Simulation summary

Fe3MnTi2 (R-3m, no. 166) was studied in DFT-r2SCAN, where its reflectance at 450 nm equals 52 %, its reflectance at 550 nm equals 62 %, its reflectance at 633 nm equals 64 % and its reflectance at 650 nm equals 64 %.
ZrNbMo2 (P4/mmm) was studied in DFT-r2SCAN, where its reflectance at 450 nm equals 53 %, its reflectance at 550 nm equals 53 %, its reflectance at 633 nm equals 56 % and its reflectance at 650 nm equals 57 %.
Al3Ga8La3 (Immm, no. 71) was studied in DFT-r2SCAN, where its reflectance at 450 nm equals 63 %, its reflectance at 550 nm equals 63 %, its reflectance at 633 nm equals 66 % and its reflectance at 650 nm equals 66 %.
BaIn3 (Cmcm, no. 63) was studied in DFT-r2SCAN, where its reflectance at 450 nm equals 66 %, its reflectance at 550 nm equals 67 %, its reflectance at 633 nm equals 63 % and its reflectance at 650 nm equals 62 %.
Cu6LaSc2 (P6/mmm, no. 191) was studied in DFT-r2SCAN, where its reflectance at 450 nm equals 46 %, its reflectance at 550 nm equals 50 %, its reflectance at 633 nm equals 71 % and its reflectance at 650 nm equals 72 %.
Within r2SCAN+rVV10, Ta10SeS3 (P4mm) is found to have a reflectance at 450 nm of 44 %, a reflectance at 550 nm of 52 %, a reflectance at 633 nm of 55 % and a reflectance at 650 nm of 55 %.
Within DFT-r2SCAN, AlZn3 (Pmmm, no. 47) is found to have a reflectance at 450 nm of 80 %, a reflectance at 550 nm of 75 %, a reflectance at 633 nm of 89 % and a reflectance at 650 nm of 91 %.
Within DFT-r2SCAN, rock-salt ZrN (Fm-3m) is found to have a reflectance at 450 nm of 82 %, a reflectance at 550 nm of 93 %, a reflectance at 633 nm of 95 % and a reflectance at 650 nm of 96 %.
Hf6CoGe2 (P-62m) was studied in DFT-r2SCAN, where its reflectance at 450 nm equals 48 %, its reflectance at 550 nm equals 49 %, its reflectance at 633 nm equals 55 % and its reflectance at 650 nm equals 55 %.
Within DFT-r2SCAN, AlCu9Sr2 (Cmmm, no. 65) is found to have a reflectance at 450 nm of 55 %, a reflectance at 550 nm of 66 %, a reflectance at 633 nm of 72 % and a reflectance at 650 nm of 74 %.
Within DFT-r2SCAN, BaCu3In3 (Pmmn, no. 59) is found to have a reflectance at 450 nm of 56 %, a reflectance at 550 nm of 53 %, a reflectance at 633 nm of 64 % and a reflectance at 650 nm of 67 %.
Sc2HfCo (Pnma) was studied in DFT-r2SCAN, where its reflectance at 450 nm equals 52 %, its reflectance at 550 nm equals 53 %, its reflectance at 633 nm equals 54 % and its reflectance at 650 nm equals 55 %.
Within DFT-r2SCAN, ZrAuZn2 (F-43m) is found to have a reflectance at 450 nm of 47 %, a reflectance at 550 nm of 45 %, a reflectance at 633 nm of 53 % and a reflectance at 650 nm of 54 %.
Within DFT-r2SCAN, In4IrRhSr2 (Amm2, no. 38) is found to have a reflectance at 450 nm of 45 %, a reflectance at 550 nm of 49 %, a reflectance at 633 nm of 55 % and a reflectance at 650 nm of 57 %.
Within DFT-r2SCAN, Al5Ba2Cu5 (Amm2, no. 38) is found to have a reflectance at 450 nm of 56 %, a reflectance at 550 nm of 57 %, a reflectance at 633 nm of 60 % and a reflectance at 650 nm of 59 %.
Within DFT-r2SCAN, Mg4Ag2Zn2Ga (P-1) is found to have a reflectance at 450 nm of 78 %, a reflectance at 550 nm of 77 %, a reflectance at 633 nm of 78 % and a reflectance at 650 nm of 78 %.